Calculated properties

At the B2GP-PLYP-D3(BJ)//ωB97X-D3(BJ) level, gaseous NbI4 (name: niobium tetraiodide) (remark: not checked against measurements) shows an ionization energy without geometry relaxation of 6.66 eV, an adiabatic ionisation energy of 6.75 eV and an adiabatic electron affinity Eea of 2.72 eV.
According to r2SCAN+rVV10, a freestanding (111)-oriented Hf0.5Zr0.5O2 thin film 5 cation layers thick, cut from the ferroelectric orthorhombic Pca2_1 phase (polar axis along c, alternating Hf and Zr planes, 1 NH3 adsorbed per 45 Å² surface cell on each side) (remark: not checked against measurements; includes the effect of the field from its faces' net charge) has a slab energy in excess of the bulk crystal and free NH3 at 0 K, divided by the total area of both surfaces of 1.140 J m⁻², an energy with respect to the bulk monoclinic (P21/c) phase and isolated NH3 at 0 K of 361.6 meV per cation and a binding energy per adsorbed NH3 relative to the pristine film (negative for favorable binding) of -1.480 eV.